Crystal & System & Functional & Remark & Bader charge of the attacked Sr [e] & Bader charge of the leaving O [e] & Bader charge of the molecule's O [e] & Bader charge of the transferred H [e] \\
\hline
amorphous SrTiO$_3$ network & reaction Sr-O + H2O → Sr-OH + H-O of one molecule with one Sr-O bond, at one 2.41 Å bond picked for a low product, with the attacked Sr bonded to 7 O, and the leaving O to 1 Ti and 3 Sr at angles of 98°, 112° and 116° to the bond, in the product & r2SCAN+rVV10 & a learned potential made the glass; other bonds change too; the attacked bond doesn't fully break & 1.65 & -1.35 & -1.41 & 0.58 \\